Relaxed structures from a DFT study of interstitial B near the interface of SiO2 on Si3N4

They can include metastable forms and reference structures, such as a clean host or a free molecule. Learned potentials proposed many of the starting structures, and made any amorphous part.

A periodic cell (BH22N162O150Si194, charge +2, net moment 1 μB), relaxed in HSE06:
529
Lattice="11.3 11.3 0 -11.3 11.3 0 0.0291 0.0511 25.4063" pbc="T T T"
O 6.029 10.242 0.05
O -5.037 10.155 0.148
O -1.724 16.819 0.14
Si -4.451 8.642 0.238
Si 6.824 8.801 0.169
O 10.58 10.789 0.249
Si -8.105 9.723 0.312
Si 3.149 9.68 0.298
O -0.82 10.627 0.28
N 1.561 17.78 0.324
O -2.277 5.906 0.367
N 1.792 6.486 0.358
N -0.605 7.889 0.435
N -0.778 19.472 0.429
Si -1.84 13.662 0.57
O -0.613 14.739 0.601
Si -1.678 2.329 0.667
O 5.094 5.963 0.781
N -7.149 8.362 0.838
N 4.183 8.385 0.798
O 4.991 17.234 0.791
O -0.215 2.975 0.949
N 1.635 9.262 0.888
B -0.832 16.085 0.854
N 1.64 20.568 0.89
Si 2.075 12.597 1.032
Si 1.179 2.082 1.066
N -7.544 11.145 1.1
N 3.481 11.296 1.099
Si -5.057 16.137 1.077
Si 6.173 16.159 1.091
Si 5.382 11.071 1.225
N -3.005 3.154 1.298
Si 3.528 3.88 1.34
Si -5.804 10.918 1.309
N -3.164 14.441 1.313
Si -1.296 6.636 1.423
Si 3.534 15.216 1.352
N 6.202 12.442 1.573
O 2.586 2.591 1.686
N -5.015 12.322 1.689
N -6.155 14.865 1.734
N -4.686 7.987 1.83
N 6.683 8.104 1.799
Si -0.632 11.226 1.806
Si 10.625 11.261 1.816
N 9.226 12.214 1.795
N -1.966 12.33 1.779
O 2.857 13.788 1.754
N 5.136 14.914 1.772
N -0.097 5.529 2.021
Si 1.524 6.151 1.981
Si 7.744 12.959 2.041
N -0.15 16.635 2.02
Si 1.392 17.399 1.951
Si -1.521 19.769 1.978
N 0.8 12.224 2.113
Si -3.52 12.928 2.135
N 0.689 0.931 2.225
N 2.731 4.997 2.345
Si 5.047 8.458 2.329
N 2.65 16.277 2.319
N -4.155 5.332 2.441
Si -6.284 8.421 2.385
N -4.09 16.692 2.426
Si 1.26 9.203 2.592
Si 1.394 20.456 2.565
N 5.099 10.138 2.655
Si -5.78 13.484 2.743
N -0.383 21.006 2.745
Si -3.253 3.936 2.827
N -0.331 9.862 2.808
N -6.128 10.059 2.821
Si 5.51 13.533 2.758
N -2.143 7.152 2.905
H -1.074 9.183 2.934
Si -7.559 11.042 2.892
Si -3.29 15.238 2.861
Si -3.897 6.971 2.964
Si 3.717 11.05 3.013
Si -3.888 18.336 2.987
N 1.458 7.565 3.094
N -2.157 18.683 3.112
N 1.378 18.817 3.067
N 7.084 13.865 3.411
H 3.673 18.108 3.448
Si -0.319 4.642 3.478
H 3.592 7.042 3.457
N -8.944 10.189 3.523
N 2.363 10.168 3.546
N -4.24 13.877 3.472
Si -0.33 15.861 3.529
N -7.015 12.59 3.631
N -6.921 7.489 3.69
N 4.439 7.551 3.664
N 4.349 12.567 3.687
H -0.563 21.131 3.749
Si 0.705 1.721 3.849
N 0.878 3.443 3.751
N -1.801 3.852 3.757
Si 0.757 12.983 3.77
N 0.892 14.699 3.788
N -1.825 15.106 3.783
Si 2.378 15.54 3.846
Si 2.388 4.262 3.851
H -1.572 1.879 4.087
H -1.484 13.228 4.098
N -0.857 1.236 4.401
N -0.796 12.531 4.356
Si -1.648 6.738 4.54
N -4.483 7.406 4.581
N 6.812 7.429 4.608
N -0.133 17.274 4.638
Si -1.623 18.036 4.633
N 2.418 5.691 4.729
N -0.146 6.01 4.658
Si 1.334 6.931 4.747
N 2.434 16.97 4.719
Si 1.347 18.198 4.739
N -9.349 12.447 4.909
N 1.986 12.425 4.875
N 3.424 3.54 4.999
N 3.446 14.831 4.98
N -2.874 5.569 5.102
Si -9.416 10.731 5.123
Si 1.879 10.711 5.139
Si -7.782 13.178 5.116
Si 3.525 13.173 5.143
N -2.873 16.875 5.089
Si -6.064 7.215 5.161
Si 5.227 7.233 5.172
H -3.882 13.761 5.226
H 7.429 13.756 5.216
Si -2.277 4.041 5.477
Si -2.295 15.334 5.493
N 0.286 21.705 5.625
N 0.313 10.4 5.672
Si -1.011 11.613 5.743
N -2.042 7.789 5.846
Si 10.241 11.633 5.794
Si -3.522 6.864 5.921
Si -3.532 18.157 5.943
Si 3.298 5.005 5.968
N 4.859 5.681 6.012
N -3.241 14.016 5.986
N 8.075 14.009 5.968
Si 3.317 16.292 5.962
N 4.874 16.968 6.011
N -2.021 19.04 5.964
N 1.85 7.706 6.227
N -8.244 10.141 6.238
N 1.842 18.996 6.206
N 3.07 10.145 6.25
N -2.381 10.695 6.256
N 8.906 10.672 6.286
H -0.49 5.051 6.41
H -5.762 10.672 6.396
H 5.543 10.683 6.417
H -0.481 16.335 6.424
N -6.25 8.283 6.545
N 5.047 8.288 6.567
N -1.149 4.333 6.681
N -7.133 12.835 6.68
N 4.169 12.841 6.703
N -1.17 15.649 6.694
Si -7.953 8.52 6.799
Si 3.342 8.527 6.826
Si -2.018 9.099 6.889
Si -7.024 11.133 6.966
Si 4.276 11.136 6.986
Si -2.023 20.384 6.958
N -0.564 0.862 7.299
N -0.57 12.175 7.277
N 2.27 5.172 7.37
N -4.305 6.566 7.39
Si 0.324 10.648 7.384
N 2.277 16.465 7.36
Si -5.528 16.574 7.436
Si 5.795 16.577 7.431
N -4.32 17.854 7.403
Si 0.335 21.939 7.364
Si -3.844 13.794 7.573
Si 7.467 13.79 7.562
N -5.251 14.848 7.648
N 6.065 14.847 7.648
N -3.622 9.177 7.715
Si -3.328 10.911 7.733
Si 1.823 18.085 7.745
Si 1.819 6.792 7.757
Si -4.981 8.146 7.847
N 7.671 9.168 7.758
Si 7.954 10.903 7.763
Si 6.309 8.136 7.87
N -4.521 12.175 7.907
N 6.778 12.177 7.918
N -0.563 9.292 7.952
N -0.543 20.595 7.958
N -9.684 11.497 8.122
N 1.613 11.51 8.132
Si -6.632 13.847 8.091
Si 4.678 13.857 8.106
N 0.581 3.156 8.269
Si -1.052 3.797 8.265
N 3.157 7.687 8.34
N 0.573 14.47 8.266
Si -1.063 15.103 8.276
N 3.16 18.985 8.316
Si 0.53 1.494 8.418
Si 0.518 12.804 8.4
N -2.373 2.708 8.511
N -2.385 14.019 8.523
Si 1.952 4.066 8.634
Si 1.951 15.366 8.632
N -7.095 10.842 8.685
N 4.203 10.846 8.703
N 4.884 5.541 8.848
N 4.899 16.842 8.839
N 0.566 6.95 8.939
N -8.042 14.385 8.876
N 3.259 14.39 8.881
N 0.575 18.248 8.932
N -2.434 11.172 9.172
N 8.866 11.168 9.187
Si -5.646 11.666 9.232
Si 5.649 11.672 9.249
Si 0.224 8.606 9.301
Si 0.246 19.904 9.305
Si -8.716 10.966 9.422
Si 2.573 10.972 9.429
Si 4.296 18.314 9.437
Si 4.29 7.012 9.457
N -5.689 8.148 9.45
N 5.607 8.144 9.473
N -1.08 4.852 9.608
Si -1.902 12.76 9.593
Si 9.399 12.76 9.599
N -1.087 16.164 9.615
H -6.047 16.275 9.603
H 5.266 16.284 9.601
N -6.215 13.153 9.701
N 5.086 13.162 9.713
N 1.677 9.549 9.854
N 1.693 20.843 9.857
N -0.219 1.255 9.965
N -0.219 12.562 9.957
H -1.924 4.829 10.16
N 1.711 4.838 10.161
Si 0.245 5.741 10.213
H -1.917 16.119 10.186
N 1.71 16.139 10.158
Si 0.246 17.044 10.212
N -4.837 10.641 10.281
N 6.461 10.646 10.295
Si -7.743 13.594 10.414
Si 3.551 13.596 10.419
N -8.904 12.292 10.645
Si -3.253 11.17 10.67
Si 8.045 11.176 10.686
N 2.396 12.293 10.656
Si -5.431 9.133 10.837
N -0.399 8.676 10.892
Si 5.867 9.136 10.855
N -0.389 19.98 10.89
N 3.866 6.484 11.041
H -2.497 7.03 11.037
N -2.868 12.866 10.984
N 8.435 12.873 10.99
N 3.864 17.788 11.022
H -2.496 18.342 11.037
Si 2.929 16.319 11.35
Si 0.646 0.849 11.371
Si 2.927 5.016 11.356
Si 0.644 12.145 11.364
Si 1.175 9.201 11.461
Si 1.182 20.506 11.463
N -7.63 14.77 11.706
N 3.665 14.772 11.706
N -0.129 6.25 11.844
Si -1.329 7.532 11.772
N -0.127 17.556 11.841
Si -1.325 18.839 11.771
O -4.246 8.731 11.902
O 7.058 8.74 11.916
N -6.827 9.165 11.896
N 4.475 9.164 11.919
N -2.589 10.739 12.215
N 8.711 10.75 12.23
Si -7.528 7.63 12.308
Si 3.77 7.628 12.326
N -10.342 10.671 12.268
N 0.961 10.666 12.267
N 2.041 8.005 12.393
N 2.046 19.309 12.39
Si -2.214 12.449 12.489
Si 9.089 12.461 12.499
N -0.507 1.586 12.591
N -0.511 12.874 12.58
O 2.233 5.409 12.78
O 2.237 16.715 12.775
Si 1.156 6.611 12.938
O -5.688 16.032 12.928
O 5.61 16.026 12.917
Si 1.16 17.915 12.933
Si -3.852 9.917 12.99
Si 7.45 9.925 13.005
N -5.199 11.046 13.016
N 6.1 11.047 13.033
Si -6.758 14.824 13.249
Si 4.54 14.821 13.245
N -1.691 8.156 13.319
Si -6.681 10.235 13.297
Si 4.621 10.232 13.322
N -1.688 19.468 13.318
H -1.121 8.968 13.529
O -8.025 11.122 13.496
O 3.271 11.111 13.519
H -1.113 20.276 13.527
O -5.873 13.528 13.564
O 5.425 13.526 13.566
N -6.634 7.041 13.731
O -3.245 12.912 13.675
O 8.054 12.923 13.682
N 4.668 7.044 13.752
Si -9.581 10.741 13.791
Si 1.711 10.728 13.795
Si -5.286 5.945 13.901
O -3.84 6.732 13.881
Si -4.782 12.428 13.943
Si -5.28 17.252 13.911
O -3.835 18.046 13.888
Si 6.519 12.432 13.954
Si 0.136 1.881 14.128
Si 0.134 13.165 14.114
O 1.235 14.334 14.148
O 1.219 3.066 14.176
O 0.846 6.878 14.516
Si -2.89 7.92 14.517
O 0.843 18.186 14.508
Si -2.88 19.231 14.522
O 3.621 3.718 14.61
N -3.728 9.423 14.638
O 0.916 11.839 14.617
O -10.366 11.857 14.613
O 3.62 15.01 14.608
O 1.532 9.409 14.679
N 7.579 9.432 14.653
O 1.542 20.721 14.672
N -6.45 9.533 14.871
N 4.86 9.535 14.901
O -1.012 2.181 15.199
Si -6.769 7.905 15.221
Si 4.535 7.906 15.246
O -1.013 13.485 15.178
O 6.187 16.442 15.309
O -5.09 16.452 15.318
Si 2.264 3.273 15.412
Si 2.262 14.553 15.396
Si 1.553 19.315 15.45
Si 1.55 8.007 15.463
O -4.911 11.814 15.453
O 6.395 11.822 15.467
Si -5.017 10.175 15.606
Si 6.295 10.183 15.633
O 3.068 7.611 15.828
O 3.068 18.907 15.812
O -2.187 7.726 15.955
O -2.168 19.045 15.956
O -8.865 13.161 16.244
O 2.427 13.15 16.248
O -5.647 7.391 16.299
O 5.652 7.387 16.329
O 1.547 4.349 16.443
O 1.526 15.634 16.403
Si -4.976 5.953 16.696
Si -4.95 17.256 16.709
Si -1.033 1.981 16.796
O -0.794 5.748 16.811
Si -1.048 13.277 16.772
O -0.776 17.078 16.832
O 0.856 8.213 16.897
O 0.859 19.526 16.881
O -2.548 12.834 17.093
O 8.761 12.862 17.125
Si -2.001 6.737 17.215
O -5.165 9.936 17.211
O 6.166 9.96 17.245
Si -1.982 18.072 17.228
O 0.103 0.94 17.26
O -3.482 6.059 17.317
O 0.088 12.245 17.256
O -3.457 17.385 17.329
Si 0.236 4.646 17.393
Si -9.591 12.186 17.375
Si 1.694 12.178 17.377
Si 0.229 15.933 17.366
O -9.301 10.565 17.494
O 1.973 10.558 17.5
O -0.716 14.647 17.524
O -0.674 3.337 17.56
O 5.435 16.444 17.737
O -5.799 16.41 17.75
Si 1.257 9.221 18.115
Si 1.247 20.541 18.094
O -6.592 14.086 18.399
O 4.642 14.108 18.433
Si -3.317 13.042 18.485
Si 7.958 13.125 18.489
O 7.24 14.572 18.513
O -1.623 7.438 18.64
Si -5.47 10.742 18.585
Si 5.852 10.78 18.612
O -3.994 14.51 18.574
O -1.614 18.795 18.648
O -4.455 11.96 18.658
O 6.85 12.015 18.684
O 2.259 12.847 18.745
O -9.017 12.867 18.733
Si -5.456 15.191 18.736
Si 5.774 15.225 18.724
O -0.19 20.996 18.694
O -0.17 9.623 18.775
O -6.911 11.45 18.765
O 4.394 11.46 18.763
O 0.635 5.098 18.883
O 0.677 16.335 18.851
Si -7.454 12.932 19.138
O 2.181 8.391 19.196
Si 3.818 12.921 19.163
O 2.091 19.684 19.218
Si -1.307 8.755 19.538
Si -1.298 20.143 19.504
O -2.221 12.699 19.615
O 8.586 9.572 19.74
O 9.032 12.899 19.662
O -2.729 9.48 19.76
O -5.265 9.785 19.883
O 6.07 9.873 19.945
O -5.479 15.91 20.179
O 5.749 15.924 20.176
O 3.822 17.828 20.247
O 3.968 6.599 20.273
Si 0.789 16.194 20.445
Si 0.802 4.977 20.479
Si 2.601 7.468 20.479
Si 2.482 18.727 20.487
O 1.898 3.816 20.724
O 3.916 13.327 20.729
O -7.352 13.387 20.686
O 1.9 15.059 20.723
Si -3.938 9.775 20.808
Si 7.422 9.86 20.837
O 1.412 6.431 20.907
O 1.296 17.678 20.907
O -0.655 20.088 21.013
Si 4.952 5.597 21.11
O -0.703 8.621 21.057
Si -2.305 12.169 21.134
Si 4.833 16.875 21.101
Si 9.019 12.346 21.17
O -0.58 15.693 21.2
O -0.582 4.571 21.285
O -3.627 11.256 21.431
O 10.349 11.46 21.42
Si 3.189 3.245 21.51
O -1.046 11.238 21.504
O 7.765 11.333 21.478
Si 3.155 14.488 21.552
O 2.931 8.454 21.741
O 2.821 19.675 21.771
O -2.258 13.555 21.947
O -2.286 2.431 22.015
O 4.069 4.532 21.966
O 5.959 6.445 22.046
O -5.536 6.49 22.031
O -4.073 8.68 21.992
O 7.315 8.723 21.992
O 4.022 15.786 21.996
Si -0.403 21.365 22.003
Si -0.468 9.862 22.096
O 1.102 10.21 22.338
O -10.131 10.307 22.307
Si -1.218 3.583 22.441
Si -1.225 14.725 22.354
O -8.6 13.786 22.829
Si -4.516 7.394 22.879
Si 6.912 7.431 22.895
Si 2.183 9.19 22.948
O 2.651 13.752 22.885
O 0.009 2.714 23.015
Si 2.14 20.497 22.965
O -0.029 13.931 23.109
O -3.213 6.52 23.295
O -2.128 15.566 23.384
O -3.043 17.96 23.419
O -1.181 21.004 23.374
O -1.171 9.428 23.485
Si 1.439 2.968 23.675
O -1.955 4.36 23.67
O 1.487 4.643 23.76
O 1.288 8.133 23.798
Si 1.4 14.21 23.77
O 1.398 15.89 23.798
O 1.128 19.531 23.81
O 3.699 6.573 24.021
O -8.125 9.794 24.078
O 3.169 9.87 24.076
O 3.577 17.884 24.076
Si -2.798 16.647 24.346
Si -2.949 5.386 24.427
N -5.22 7.798 24.398
N 6.13 7.86 24.371
Si 2.563 5.529 24.592
H -1.987 13.14 24.647
Si 2.447 16.828 24.615
H -1.793 1.908 24.702
O 1.528 1.932 24.922
Si -1.419 20.861 24.934
O -4.362 4.8 25.023
O 1.556 13.165 25.028
O -4.215 16.225 25.041
Si -6.624 7.181 25.145
Si 4.757 7.18 25.115
Si -1.361 9.287 25.073
O 8.304 9.348 25.12
O 3.402 4.286 25.202
O 3.299 15.578 25.221
Si 1.039 7.976 25.378
O -2.881 8.926 25.355
Si 0.9 19.35 25.389
